Simulation summary

At the r²SCAN+rVV10 level, hexagonal TiTe [P6₃/mmc] shows a bulk modulus of 63 GPa. According to DFT (r2SCAN), the (311) surface of HfNi4Zn [F-43m] (no spin) has a surface energy of 2.29 J/m². At the r²SCAN+rVV10 level, rhombohedral Sr₇V₄O₁₇ [R3̄m] shows a net moment of 0.00 μB per atom. At the DFT (r2SCAN) level, the (131) surface of Fe3AlSi5 [Cmm2] (no spin) shows a surface energy of 1.87 J/m².